PBE predicts that a (010)-oriented ordered GeS0.2Te0.8 surface (Cm, #8) (4.2 Å thick film) has an electron affinity of 3.98 eV.